DFT results

According to GGA-PBEsol, Ba2MgAl7 in P-4m2 has a density of states N(E) averaged over approximately EF ± 0.4 eV of 0.307 states/eV per atom.
According to HSE, neutral zinc on the palladium site in tetragonal Ga2PdSrZn in I-4m2 (supercell of 25 atoms) has a density of states N(E) averaged over approximately EF ± 0.4 eV of 0.380 states/eV per atom.
According to rMS-RPBEl, triclinic Mo2Nb2S5Se3 in P1 has a density of states N(E) averaged over approximately EF ± 0.4 eV of 0.545 states/eV per atom.
According to GGA-PBEsol, arsenic substituting for silicon (6-fold site) in trigonal Nb10Si7 in P-31m (1/14 substitution) has a density of states N(E) averaged over approximately EF ± 0.4 eV of 0.506 states/eV per atom.
According to HSE, a neutral selenium vacancy (site 2 of 2) in monoclinic AsCu5Se6 in C2/m (supercell of 36 atoms) has a density of states N(E) averaged over approximately EF ± 0.4 eV of 0.358 states/eV per atom.
At the HSE06+D3(BJ) level, NbSe5 in Cmcm (remark: doubtful) shows a density of states N(E) averaged over approximately EF ± 0.4 eV of 0.278 states/eV per atom.
According to HSE, fluorine substituting for oxygen (next to 2 Ir) in pyrochlore iridate Y2Ir2O7 (1/28 substitution) has a density of states N(E) averaged over approximately EF ± 0.4 eV of 0.274 states/eV per atom.
According to HISS, trigonal MoS3SeTa in P-3m1 has a density of states N(E) averaged over approximately EF ± 0.4 eV of 0.261 states/eV per atom.
At the GGA-PBEsol level, rhombohedral BiLa2S in R-3m shows a density of states N(E) averaged over approximately EF ± 0.4 eV of 0.472 states/eV per atom.
At the HISS level, Y2Ni4CuAs3 in P-4m2 shows a density of states N(E) averaged over approximately EF ± 0.4 eV of 0.306 states/eV per atom.
According to r²SCAN, tetragonal Co3Fe6Ni2Pt in P4/mmm has a density of states N(E) averaged over approximately EF ± 0.4 eV of 0.663 states/eV per atom, a spin polarization near the Fermi level of -58.12 % and a largest local magnetic moment (spin contribution) of 3.044 μ_B.
According to GGA-PBEsol, hafnium substituting for zirconium in tetragonal AgS4Zr2 in I4_1/amd (1/8 substitution) has a density of states N(E) averaged over approximately EF ± 0.4 eV of 0.382 states/eV per atom.
At the HISS level, tetragonal GeSiTa2V2 in P4mm shows a density of states N(E) averaged over approximately EF ± 0.4 eV of 0.354 states/eV per atom.
At the r²SCAN level, Mn substituting for Co (next to 4 Co and 8 Ni) in WCo3Ni4 in I4/mmm (1 in 12) shows a density of states N(E) averaged over approximately EF ± 0.4 eV of 0.785 states/eV per atom, a spin polarization near the Fermi level of -38.14 %, a net spin magnetisation per cell of 28.19 μ_B and a largest local magnetic moment (spin contribution) of 3.753 μ_B.
At the WC level, La2Ni4AuSb3 in P-4m2 shows a density of states N(E) averaged over approximately EF ± 0.4 eV of 0.597 states/eV per atom.
According to AM05, arsenic substituting for nitrogen in rhombohedral NOY2 in R-3m (1/7 substitution) has a density of states N(E) averaged over approximately EF ± 0.4 eV of 0.263 states/eV per atom.